Simulation summary

[HSE06 hybrid DFT] oxygen vacancy with 2 incorporated hydrogen atoms near the interface of amorphous HfO2 on amorphous InGa3Zn2O8, in the amorphous HfO2, 0.1 Å away from interface 2 (remark: one site in one model; one charge is only metastable; the glass itself may hold the carrier; the passivant doesn't stay bonded at the defect; includes a wider rearrangement of the stack; this method missed its lab check): E_t − E_v (+4/+2), a-InGa3Zn2O8 = 2.91 eV
[TASK] N-decorated O vacancy near the interface of amorphous Al2O3 on amorphous InGa3Zn2O8, in the amorphous InGa3Zn2O8, 2.6 Å away from interface 1 (remark: one site in one model; the same calculation in HSE06 missed its lab check): E_t − E_v (+1/-1), a-InGa3Zn2O8 = 1.31 eV